PBEsol ΔSCF on r2SCAN+rVV10 geometries run on hydroxylated α-Al2O3 (0001) facet with bridge-bonded OH at a surface concentration of 15.3/nm², Cl atom (bonded to Si; accepting 2 H bonds from O; one of 2 alike) of intact adsorbed Si2Cl6, at a coverage of 0.73/nm² (remark: not checked against measurements; partly dissociated, with a bond stretched by over 18%; a bond of the surface opens) finished: Cl 2p3/2 core-level shift with respect to Si-bound Cl in gaseous Si2Cl6 = -4.14 eV
r2SCAN+rVV10//rev-vdW-DF2 run on reaction Ni(dmap)2* → Ni(CH3N(CH3)CHCH(CH3)O)(dmap)* + H* on Si-terminated NiSi2(111), dmap: 1-dimethylamino-2-propoxide (remark: this method puts whole depositions too far uphill) finished: reaction energy with each species adsorbed separately = -1.81 eV
ωB97X-D3(BJ) run on homogeneous gas reaction in which Ru(CO)3 oxidatively adds Si2H6 to afford Ru(SiH3)2(CO)3 finished: entropy of reaction at 298 K and 1 bar = -163.3 J/(mol K), ΔZPE of reaction = 8.3 kJ mol⁻¹
DFT-r2SCAN run on 4H-SiC (P63mc), F on C's site next to P on Si's site, 4H polytype, charge 0, on the Si site with 4 C at 1.89 to 1.90 Å and the C site with 4 Si at 1.89 Å (remark: such values missed their lab check) finished: initial-state shift in C 1s core-electron binding energy (ΔCEBE) from its perfect-crystal value, for a single atom 2.3 Å from the defect center = 0.63 eV, initial-state shift in Si 2p core-electron binding energy (ΔCEBE) from its perfect-crystal value, for a single atom 2.3 Å from the defect center = 0.38 eV, silicon 2p initial-state core-level shift (CLS) in binding energy with respect to the pristine crystal, for the one atom with the lower value among 2 inequivalent types 2.5 Å from the center of the defect = -0.35 eV, initial-state chemical shift of the silicon 2p binding energy, referenced to the perfect lattice, for the atom with the higher value of 2 distinct kinds lying 2.5 Å from the centre of the defect = 0.69 eV, initial-state shift in C 1s core-electron binding energy (ΔCEBE) from its perfect-crystal value, for a single atom 2.5 Å from the defect center = 0.58 eV, initial-state shift in C 1s core-electron binding energy (ΔCEBE) from its perfect-crystal value, for a single atom 2.8 Å from the defect center = 0.50 eV